First-principles data

otherwise clean AlN(10-10), reaction B(C2H5)3(g) + NH2* → NH(B(C2H5)2)* + C2H6(g) (exchange with a surface group; the two bonds swap partners) at a surface Al atom, H* on a neighboring N, 1.23 nm² periodic cell; r2SCAN+rVV10; TS bond length of the new B-N bond: 1.58 Å; TS bond length of the new C-H bond: 1.37 Å; saddle-point distance R(B···C) of the bond broken in the reaction: 1.93 Å; saddle-point distance R(N···H) of the bond broken in the reaction: 1.36 Å; TS imaginary frequency (lower bound): 1376 cm⁻¹
gaseous W(CO)4(thf), name: tetracarbonyl(tetrahydrofuran)tungsten; r2SCAN-D4//ωB97X-D3(BJ) (remark: not checked against measurements); IP_vert: 7.36 eV; adiabatic IP: 7.22 eV; vertical electron affinity: 0.83 eV; adiabatic electron affinity EA_ad: 1.28 eV; anion vertical detachment energy: 1.64 eV
Si-rich hydrogenated amorphous silicon nitride (a-SiN:H, 13 at.% H, Si52N56H16 supercell), one He atom, at one cell's bottleneck, in a ring of 6 Si and 4 N atoms, centred 1.85 Å from the nearest atom of the undisturbed glass, closest contact He to N 2.12 Å; r2SCAN+rVV10 (remark: not checked against measurements; the glass is a bond-switching model); bottleneck energy of the easiest permeation path through the glass, relative to the permeant in vacuum: 1.19 eV; diffusion barrier (highest point on the lowest-barrier path through the glass, relative to the lowest-energy site): 1.21 eV; permeation-barrier zero-point correction ΔE_ZPE: 0.07 eV
F_i defect in amorphous In-Ga-Zn oxide, cation ratio In:Ga:Zn = 2:3:1, mean over 4 sites with 1 In + 1 Ga around the defect's anion; DFT-HSE06 (remark: a learned potential made the glass; not checked against measurements; a lower hop is often missed; one hop doesn't show how mobile it is); minimum F jump barrier, charge state -1: 1.06 eV
wurtzite Zn0.67Mg0.33O with scandium substituted on 8.33% of cation sites and a compensating cation-vacancy concentration of 4.17% of cation sites, zero stress, one Zn26Mg16Sc4O48 special quasirandom structure (SQS); r2SCAN+rVV10 (remark: not checked against measurements); lattice parameter a: 3.301 Å; c: 4.965 Å
zincblende gallium(III) arsenide, phosphorus atom occupying a gallium lattice site, charge +2, Td symmetry, local vibrational mode: the only one, 3-fold degenerate; PBEsol at r2SCAN's lattice; harmonic vibrational frequency (64-site supercell, single k-point): 331 cm⁻¹
amorphous HfO2 with 6.7 F atoms/nm², C atom (bonded to O and Mo; one of 6 alike) of intact adsorbed Mo(CO)6, 0.84 nm⁻² coverage; PBEsol ΔSCF on r2SCAN+rVV10 geometries (remark: its lab check passed, but had no case like this; one small patch, and a learned potential made the glass; the surface is metastable, as it has a lower form); C 1s core ionization energy (relative to the vacuum level of the surface with no adsorbate, calibrated using one experimental peak): 293.32 eV
polar orthorhombic (Pca21) ZrO2 with Ba on 6.25% of the cation sites and compensating vacancies on 3.12% of the O sites, (111) epitaxial film, 0% biaxial strain, alloy modeled by one Zr30Ba2O62 SQS, polarization reversal of 32 formula units along the lowest path found without constraints; DFT (LDA) (remark: not checked against measurements); ΔEsw (switching barrier): 23.0 meV per formula unit
shorted Hf0.5Zr0.5O2-based FeCAP (Pca21 phase, (111) orientation) with Rh(111) electrodes, 6 cation planes thick, ordered alloy, fcc Rh strained to fit the film, abrupt single-domain model, polarization counted from cubic fluorite, with 1 O removed for each outermost cation at its top interface, polarized away from the top interface, planes counted from the interface that the polarization points away from; r2SCAN+rVV10 (remark: not checked against measurements); layer-projected DOS at the Fermi energy, cation layer 1: 0.17 per eV per cation; layer-projected DOS at the Fermi energy, cation layer 2: 0.0064 per eV per cation; layer-projected DOS at the Fermi energy, cation layer 3: 0.00032 per eV per cation; layer-projected DOS at the Fermi energy, cation layer 4: 0.00027 per eV per cation; layer-projected DOS at the Fermi energy, cation layer 5: 0.0047 per eV per cation; layer-projected DOS at the Fermi energy, cation layer 6: 0.086 per eV per cation
gas-phase reaction MoCl4(NCMe)2 → MoCl4(NCMe) + MeCN, NCMe: acetonitrile; ωB97M-V//PBE0-D3(BJ) (remark: this method missed its lab check); Gibbs free energy of reaction at 298 K and 1 bar: 0.0 kJ/mol; Gibbs free energy of reaction at 500 K and 1 bar: -33 kJ/mol; Gibbs free energy of reaction at 700 K and 1 bar: -66 kJ/mol
a single Sn adatom on 4H-SiC(0001), with one H on each top Si atom; transition-state theory on r2SCAN+rVV10 (remark: this method missed its lab check on barriers; only a scale, as the barrier is under 3 kT); surface-diffusion hop rate per path, lowest-barrier direction, 400 °C: 3.9e+10 s⁻¹
β-silicon nitride [P63/m, #176], magnesium atom occupying a silicon lattice site next to an aluminum atom occupying a silicon lattice site, ground-state configuration in each charge state; DFT-HSE06 (remark: the pair may not be bound; the supercell may bias an open shell's anisotropy; not checked against measurements); change in defect formation energy at -1.5% volumetric strain under hydrostatic deformation, charge state -2, Fermi level at the VBM: 356 meV; change in defect formation energy at +1.5% volumetric strain under hydrostatic deformation, charge state -2, Fermi level at the VBM: -357 meV; strain-induced shift in formation energy under -2% in-plane biaxial strain on (001), q = -2, EF = E_VBM: 640 meV; strain-induced shift in formation energy under +2% in-plane biaxial strain on (001), q = -2, EF = E_VBM: -744 meV; strain-induced shift in formation energy for the lowest-energy defect orientation, uniaxial stress along [100], -1% strain, q = -2, EF = E_VBM: 40 meV; strain-induced shift in formation energy for the lowest-energy defect orientation, uniaxial stress along [100], +1% strain, q = -2, EF = E_VBM: -164 meV
bixbyite yttria, hafnium atom occupying an yttrium lattice site next to a fluorine atom occupying an oxygen lattice site, charge -1, spin 1/2, on the Y site with 6 O at a mean 2.28 Å, about C1 symmetry, nucleus: Hf with 5 O at 2.05 to 2.43 Å, part of the defect, 3.96 Å from the atom with the most spin; DD-PBE0 on HSE06 geometries; N↑ − N↓ in the atom's Voronoi cell: 0.003 electrons
monoclinic gallium(III) oxide, lead atom occupying a gallium lattice site, q = +1 defects on Ga(oct) sites at 1E20/cm³, excl. free-carrier scattering, directional avg.; HSE06 (partly with r2SCAN force constants) + T-matrix and Boltzmann transport (remark: the same calculation in r2SCAN missed its lab check on dopants that give free carriers; the defect's scattering is probably a little low); κL (300 K, boundary MFP 20 nm): 4.93 W/mK; κL (300 K, boundary MFP 100 nm): 7.27 W/mK; κL (300 K, boundary MFP 1000 nm): 10.4 W/mK
α-AlF3(01-12) at its sixfold-coordinated site, reaction AlBr2* + F* + HBr(g) → AlBr3* + HF(g) at a top Al atom (originally bonded to 6 F), A = 1.92 nm² per surface cell; ωB97M-V//r2SCAN+rVV10 (remark: not checked against measurements; a state may be metastable); ΔE of ligand uptake: 1.75 eV
slab of Si(111) in which every first-layer atom is bonded to one OH, etch step (*Si)3Si(OH) + HBr(g) → (*Si)3SiBr + H2O(g) (HBr replacing OH), 1.15 nm² slab model; RPBE//r2SCAN+rVV10 (remark: r2SCAN+rVV10 missed its lab check on barriers; a higher saddle may lie on the way; the saddle covers only a later part of the step); activation barrier relative to the adsorbed reactants: 0.80 eV